First-principles data

AlN(101̄0) (clean surface), etch step *AlCl + HCl(g) → *AlCl-Cl + H (on 1 N) (HCl splitting its H-Cl bond; once the site has reacted with 1 HCl), 0.93 nm² supercell / rev-vdW-DF2//r2SCAN+rVV10 (remark: not checked against measurements) / E_ads of the reactant (negative if bound): -0.88 eV
dimerized Ge(100)-(2×1) with one terminal Ge-Cl bond per dimer atom, etch step (*Ge)2(*GeCl)GeCl + NH3(g) → (*Ge)2(*GeCl)Ge(NH2) + HCl(g) (NH3 replacing Cl), 1.28 nm² supercell / r2SCAN+rVV10 (remark: not checked against measurements) / E_ads of the reactant (negative if bound): -0.42 eV / overall reaction energy (isolated reactants to isolated products): 0.60 eV / relative energy of the adsorbed product state (separated reactants = 0): 0.36 eV / desorption energy of the gas-phase product: 0.25 eV